rock-salt PbSe (space group Fm-3m), (110) surface, 8.7 Å film / DFT-PBEsol / mean nearest-neighbour (NN) spacing 2.854 Å / film thickness measured between the outermost atomic centers 6.367 Å / minimum nearest-neighbour distance 2.849 Å
Sn3S4Se2 (space group #8), freestanding sheet, layer count 1 / PBE+D3(BJ) / mean nearest-neighbour (NN) spacing 2.614 Å / out-of-plane distance between the outermost atoms 3.134 Å / lattice parameter a 3.719 Å / unit cell dimension b 19.30 Å